First-principles data

With HSE06, we obtain for FeSr₂TlO₅ [Cmc2₁] a maximum absolute local magnetic moment on Fe (atomic-sphere integration) of 3.75 μB and a maximum absolute local magnetic moment on O (atomic-sphere integration) of 0.21 μB.
Calculations on Rh₂TiSc [P4/mmm] with r2SCAN yield a Drude plasma energy ħΩ_p of 4.64 eV, an RMS Fermi velocity of 4.31 ×10⁵ m/s, a product of electrical resistivity ρ and carrier mean free path λ of 10.4 ×10⁻¹⁶ Ω m², a minimum plasma frequency of 3.84 eV, a highest plasma frequency ωp in any direction of 5.94 eV and a product of bulk resistivity and mean free path (ρ0λ) along the optimal axis of 6.70 ×10⁻¹⁶ Ω m².
With r2SCAN+rVV10, we obtain for C₁₁H₉N₅O₆ [P-1] a mean Bader atomic volume of carbon of 8.6 Å³, a mean Bader atomic volume of hydrogen of 4.7 Å³, a mean Bader atomic volume of oxygen of 16.6 Å³ and a mean Bader atomic volume of nitrogen of 11.7 Å³.
With r2SCAN shifted to the HSE06 gap, we obtain for yttrium dititanate (Y₂Ti₂O₇) [Cmc2₁] an E_onset (direct absorption, α = 1/μm) of 5.05 eV, a calculated absorption threshold measured from the band-gap energy of 0.08 eV, an E_onset (direct absorption, α = 10/μm) of 5.48 eV, an optical absorption coefficient for vertical transitions at a wavelength of 589 nm of 0.00 per μm and an ideal solar cell efficiency for a 0.5 μm thick absorber with direct absorption only of 0.0 %.
With r2SCAN+rVV10, we obtain for Y₅As₄Te [C2/m] a density of states at the Fermi level of 0.20 per eV per atom.
With r2SCAN+rVV10, we obtain for YAuTe2 [Cc] a calculated smallest direct gap including spin–orbit coupling (SOC) of 0.59 eV.
Calculations on Zn₆Co₆Hf [Immm] with r2SCAN yield an absolute local spin moment on Co including SOC of 1.69 μB and a total spin moment M_spin with spin–orbit coupling (SOC) of 9.32 μB per formula unit.
Calculations on AlZn₂Nb [P4/mmm] with r2SCAN yield a single-crystal elastic constant C11 of 254 GPa, a single-crystal elastic constant C12 of 79.6 GPa, a single-crystal elastic constant C13 of 81.7 GPa, a single-crystal elastic constant C33 of 242 GPa, a single-crystal elastic constant C44 of 103 GPa and a single-crystal elastic constant C66 of 91.2 GPa.
With r2SCAN, we obtain for In₂Ti₅Sc [Amm2] a 3d orbital population per Sc atom (occupied states) of 1.9, an occupied Sc 3d band center relative to the Fermi level of -1.62 eV, a 3d orbital population per Ti atom (occupied states) of 2.9, an occupied Ti 3d band center relative to the Fermi level of -1.46 eV, a 5s orbital population per In atom (occupied states) of 1.2 and an occupied In 5s band center relative to the Fermi level of -6.29 eV.
With r2SCAN+rVV10, we obtain for TaBSe [R-3m] a PDOS(EF) of tantalum 5d orbitals per eV per atom of Ta of 0.32, a PDOS(EF) of boron 2p orbitals per eV per atom of B of 0.044 and a PDOS(EF) of selenium 4p orbitals per eV per atom of Se of 0.10.
Calculations on AlNi₉Cr₂ [P4/mmm] with r2SCAN yield a 3d orbital population per Cr atom (occupied states) of 5.1, an occupied Cr 3d band center relative to the Fermi level of -2.45 eV, a 3d orbital population per Ni atom (occupied states) of 8.8, an occupied Ni 3d band center relative to the Fermi level of -2.13 eV, a 3p orbital population per Al atom (occupied states) of 2.5 and an occupied Al 3p band center relative to the Fermi level of -4.38 eV.
Calculations on C₆H₆ONBr [P2₁] with r2SCAN+rVV10 yield a formation enthalpy of -0.14 eV atom⁻¹.